formula	symmetry	case	theory	remark	result
the reaction Ru(cymene)(chd)* → Ru(chd)* + cymene* on Ru(0001) precovered with 0.6 cymene per nm²	-	1.59 nm² cell, chd: 1,3-cyclohexadiene, cymene: p-cymene	harmonic transition-state theory on RPBE//rev-vdW-DF2	the barrier may be too high, as the path starts above the reactants' lowest state; any barrier to entering the layer is left out; may be too fast, as any rise to the separated fragments isn't counted	log₁₀ of the reaction probability per gas-surface collision at 300 °C, without blocking by the layer -25.9
amorphous ternary oxide containing indium and zinc in a mole ratio of 1 to 5	-	H atom (of a hydroxyl; nearest O at 0.983 and 2.01 Å; its O has Zn at 2.00 Å (which has 4 O), Zn at 2.07 Å (4 O), In at 2.22 Å (5 O)) at an O vacancy holding two H (charge +2; as one H on metal and a hydroxyl; the missing O was bonded to 1 In and 3 Zn; nearest metals Zn at 1.9 Å, Zn at 2.2 Å, In at 2.3 Å, Zn at 2.8 Å and Zn at 3.1 Å)	LAK on r2SCAN geometries	such values missed their lab check, which had only other elements; a learned potential made the glass	C_Q(²H) 0.240 MHz; η (EFG) 0.06
N on O's site in amorphous InGaZnO4 of low density (5.24 g/cm³)	-	at an O site originally bonded to Zn at 1.86 Å, Zn at 1.89 Å, In at 2.05 Å	hybrid DFT (HSE06)	a learned potential made the glass; not checked against measurements, and a related check on crystals missed; one site in one model	energy of reaction of ½N<sub>2</sub> with the oxygen vacancy of charge 0 to give a filled site of charge -1 (Fermi level at the bottom of the conduction band, negative if energetically favourable) 0.51 eV; energy of reaction of ½N<sub>2</sub> with the oxygen vacancy of charge +2 to give a filled site of charge -1 (Fermi level at the bottom of the conduction band, negative if energetically favourable) -0.02 eV
zinc-blende SiGe	F-43m	Mn migration by the interstitial mechanism, an ordered alloy, path: the lowest for long-range travel, charge +1	DFT-PBEsol	not checked against measurements	E<sub>m</sub> 0.54 eV; volume of migration, defined as +∂E<sub>m</sub>/∂p 6.6 Å³; lowest slope of migration energy vs. tensile biaxial strain in the (001) plane among hop orientations -65 meV/%; highest slope of migration energy vs. tensile biaxial strain in the (001) plane among hop orientations -30 meV/%; minimum strain derivative of the migration barrier over orientations, uniaxial stress along [110] (tensile strain positive) -46 meV/%; highest change in migration barrier per unit tensile strain over all orientations, uniaxial stress along [110] -13 meV/%
the gas-phase dissociation Si(iBu)F3 → Si(iBu)F2 + F	-	-	PBE0-D3(BJ)//ωB97X-D3(BJ)	not checked against measurements	bond strength (BDE, 0 K) 6.77 eV
amorphous In-Ga-Zn-O (In:Ga:Zn = 2:1:1)	-	In atom (bonded to 6 O; 3.86 Å from the defect) at an O vacancy holding two H (charge +2; as one H on metal and a hydroxyl; the missing O was bonded to 1 In, 1 Ga and 1 Zn; nearest metals Ga at 1.8 Å, Zn at 2.1 Å, In at 2.1 Å, Ga at 3.0 Å and Zn at 3.6 Å)	DFT (r2SCAN)	not checked against measurements; a learned potential made the glass; includes a lasting rearrangement of the glass; without the cell's charged background, about 0.2 eV higher per unit of positive charge; with the core hole its sign may differ	In 1s XPS binding energy shift (initial-state approximation) referenced to the mean of all In sites in the defect-free film 0.06 eV; In 1s binding energy shift without final-state effects, relative to the same atom in the absence of the defect 0.02 eV
Si-doped InGaZnO<sub>4</sub> (R3m, 25% of Ga sites substituted, 3.1×10²¹ cm⁻³)	-	crystalline, Ga and Zn in distinct layers, ordered neutral dopants, lattice constants fixed at pristine r2SCAN values, SOC neglected	HSE06 on r2SCAN geometries	this method missed its lab check; the Fermi level is uncertain	E<sub>F</sub> relative to the VB edge 4.739 eV; increase in the optical gap ΔE<sub>g</sub>,opt 1.750 eV
α-cristobalite SiO2(101) with 4.9 single silanols per nm²	-	band of the symmetric C-H stretch of CH3 bonded to N (2 modes per cell) at the reacting site after the step O-H* + Mo(NtBu)2(NMe2)2 → O-Mo(NtBu)2(NMe2)* + HNMe2, 1.6 nm² cell	DFT-PBEsol	such values missed their lab check in r2SCAN+rVV10; the product may have lower forms	harmonic vibrational frequency (intensity-weighted average) 2894 1/cm
two-atom system of uncharged He and F in free space	-	lowest-lying state found, measured from the free-atom dissociation limit	scalar-relativistic PBE0	not checked against measurements	pair potential V(r) at r = 0.25 Å 295.8 eV; pair potential V(r) at r = 0.3 Å 191.5 eV; pair potential V(r) at r = 0.35 Å 127.4 eV; pair potential V(r) at r = 0.4 Å 86.87 eV; pair potential V(r) at r = 0.45 Å 60.68 eV; pair potential V(r) at r = 0.5 Å 43.53 eV
cyclic fragment cyclo[CCHCHCHCH] adsorbed on the θ-CuAl<sub>2</sub>(001) surface with Al termination	-	-	RPBE//rev-vdW-DF2	the same calculation in rev-vdW-DF2 missed its lab check	formation energy (reference species: CH<sub>4</sub>(g), H<sub>2</sub>(g)) 6.37 eV
amorphous In-Ga-Zn-O (In:Ga:Zn = 2:3:1)	-	Zn atom (bonded to 4 O at 1.92 to 2.06 Å), quenched structure 1, no defects	HSE06 on r2SCAN geometries	such values missed their lab check; a learned potential made the glass	zinc-67 quadrupolar coupling C_Q -19.0 MHz
the gas-phase reaction BiH2Et → BiH2 + Et	-	-	PBE0-D3(BJ)	-	length of the Bi-C bond to the dissociating ligand before dissociation 2.263 Å; summed Wiberg-Mayer bond order to the departing ligand 0.95; relaxed force constant of the bond that breaks 171 N/m; QTAIM charge of the leaving ligand in the reactant -0.26 e; unrelaxed electronic dissociation energy 237 kJ mol⁻¹